Q: What does r2SCAN+rVV10 give for Cr₂(NH₃)₆(NH₂)₃I₃ [P6₃/mmc]?
A: The effective mass of electrons is 4.80 m₀.

Q: What does r2SCAN give for BaWO4 [P21/m]?
A: The effective mass of electrons is 1.10 m₀.

Q: What does r2SCAN+rVV10 give for C₈H₁₆HgMnN₁₂S₈ [I4̄]?
A: The effective mass of electrons is 4.90 m₀.

Task: estimate the r2SCAN result for GdAgO₂ [P6₃/mmc].
Answer: effective mass of electrons 0.66 m₀

Q: What does r2SCAN give for LiSrNb₂O₆F [I4̄m2]?
A: The effective mass of electrons is 0.57 m₀.

Q: What does r2SCAN+rVV10 give for Sc₂TeSe₂ [Immm]?
A: The effective mass of electrons is 0.59 m₀.

Task: estimate the r2SCAN+rVV10 result for Fr₂Ga₂As₂O [C2/m].
Answer: effective mass of electrons 0.29 m₀

Task: estimate the r2SCAN+rVV10 result for BaPbHgO2Br2 [Cm].
Answer: effective mass of electrons 0.84 m₀